First-principles data

Compound	Symmetry	System	Method	Remark	Result
monoclinic HfO2	No. 14	substitutional Ti impurity at the Hf site, μ_tot(q = 0) = 0 μB, μ_tot(q = -1) = 1 μB	r2SCAN + one-dimensional multiphonon theory with HSE06 coupling	from an extrapolated curve; such values missed their lab check badly, and real capture can be far faster	direct multiphonon capture cross-section at 300 K (electron capture at charge 0) 6.9e-15 cm²
Al3Sc	Pm-3m	free-standing 4.01 nm thick (111) film, 17 atomic layers	PBEsol on rescaled r2SCAN geometries	this method missed its lab check on elements' work functions	work function 4.36 eV
non-crystalline InGaZnO4	-	reaction In-O + H2O → In-OH + H-O of one molecule with one In-O bond, for one 2.12 Å bond chosen for a low-energy transition state, attacked In bonded to 6 O, leaving O bonded to 1 Zn and 2 In at 116° and 138° to that bond	PBE0-D3(BJ) on r2SCAN+rVV10 geometries	a learned potential made the glass; the attacked bond doesn't fully break	calculated gap of the cell at Γ (at the transition state) 3.36 eV; calculated gap of the cell at Γ (in the product) 3.27 eV
amorphous HfAl2O5	-	reaction Hf-O + H2O → Hf-OH + H-O of one molecule with one Hf-O bond, at one 2.07 Å bond picked for a low transition state, with the attacked Hf bonded to 7 O, and the leaving O to 2 Al and 1 Hf at angles of 103° and 104° to the bond	transition-state theory on r2SCAN+rVV10	not checked against measurements; a learned potential made the glass; other bonds change too; the attacked bond doesn't fully break; no tunnelling or back reaction	log10 of the prefactor in s⁻¹ (including the zero-point term, 25 °C) 14.7; log10 of the prefactor in s⁻¹ (including the zero-point term, 400 °C) 13.7; log10 of the prefactor in s⁻¹ (including the zero-point term, 900 °C) 13.5
the gas-phase dissociative ionization e⁻ + BF3(NH3) → BF3 + NH3⁺ + 2 e⁻	-	-	B2GP-PLYP-D3(BJ)//ωB97X-D3(BJ)	not checked against measurements	thermochemical threshold energy at 0 K 10.86 eV
amorphous HfO2 between TiN(001) electrodes	-	N atom (bonded to 1 Al at 2.06 Å and 4 Ti at 2.08 to 2.16 Å; bonded to the added Al; in the electrode's outer plane) at Al on Ti's site (0.3 Å outside the electrode's outer plane) in a stack	PBEsol ΔSCF on r2SCAN geometries	atoms' shifts narrowly missed their lab check; one small model of the interface; the stack has a lower, rebuilt form	core-level N 1s binding-energy shift (relative to the same atom without the defect) -0.23 eV; initial-state part of the N 1s shift (relative to the same atom without the defect) -0.28 eV; final-state (screening) part of the N 1s shift (relative to the same atom without the defect) 0.05 eV
SiH2Cl* → SiHCl* + H* on the Mo/Si-terminated (110) surface of tetragonal MoSi2	-	-	r2SCAN+rVV10//rev-vdW-DF2	not checked against measurements	reaction energy (each species adsorbed separately) -0.18 eV
PbZrO3	No. 55	substitutional Cd impurity at the Pb site, 4h site, CN = 8 (O), d_avg = 2.73 Å	DFT (r2SCAN)	-	unpaired electrons (charge +1) 1; unpaired electrons (charge 0) 0.0; unpaired electrons (charge -2) 0.0
gaseous HfCl(NMe2)3⁺	-	doublet, cation of: chlorotris(dimethylamido)hafnium	ωB97X-D3(BJ)	-	largest N-Hf-N angle 114 degrees
H at the Ru(0001)/Ti(0001) coincidence interface	-	most stable site, one solute atom per 1.01 nm², matched at 16:13 surface cells, rotated by 13.9°, Ti strained by 2.2% and 2.2%	DFT (r2SCAN)	an idealized interface, with no sites tried inside the Ti	shortest H-Ti distance from the solute 1.85 Å; Hirshfeld magnetic moment of the H solute 0.00 μB; Voronoi volume of the H solute 10.6 Å³
gas-phase reaction SeMe(NEt2) → SeMe + NEt2	-	-	PBE0-D3(BJ)	-	Se-N distance to the leaving ligand in the reactant 1.847 Å; total Wiberg-Mayer bond order to the leaving ligand 0.95; relaxed force constant of the bond that breaks 271 N/m; Bader charge on the leaving ligand in the reactant -0.34 e; electronic dissociation energy to unrelaxed fragments 223 kJ/mol
β-Si3N4(0001) with 6.0 NH2 and 6.0 NH per nm²	-	adsorbed product of the step N-H* + AlMe2Cl → N-AlMeCl* + CH4, coverage 0.67 per nm²	r2SCAN on r2SCAN+rVV10 geometries	the product may have lower forms	shift of the vacuum level by the adsorbate (relative to the adsorbate-free surface) 0.59 eV